Simulation summary

Within r2SCAN+rVV10, a (10-14)-oriented surface of InScTe2 [R-3m, rhombohedral] is found to have a surface formation energy of 0.41 J m⁻².